Simulation summary

Calculations on the etch step (*Ge)3GeF + MeOH(g) → (*Ge)3Ge(OCH3) + HF(g) (MeOH replacing F) on Ge(111) capped by a monolayer of F, one on each topmost Ge (periodic surface cell, 1.25 nm² in area) with r2SCAN+rVV10 yield a d(Ge–O) of the new bond in the product of 1.76 Å.